Q: What does r2SCAN give for In5AlAs4Sb2 (P3m1)?
A: The volume per atom is 29.7 Å^3/atom.

Task: estimate the PBEsol result for CrCo2Ge (P4/mmm) (at 4 GPa).
Answer: volume per atom 11.2 Å^3/atom

Task: estimate the PBEsol result for YCu$_{2}$BiO$_{2}$Se$_{2}$ (Cmm2).
Answer: theoretical band gap 1.11 eV

Task: estimate the r2SCAN result for Cs$_{4}$Rb$_{4}$ZnHgBi$_{4}$ (C2/m) (pressure: 1.5 GPa).
Answer: conduction-band effective mass 0.26 mₑ